formula & system & functional & remark & VIE [eV] & adiabatic ionisation potential (AIP) [eV] & adiabatic electron affinity (EA_a) [eV] \\
\hline
gaseous WO2I & name: iododioxotungsten & PBE0-D3(BJ)//ωB97X-D3(BJ) & not checked against measurements & 9.58 & 9.07 & 2.48 \\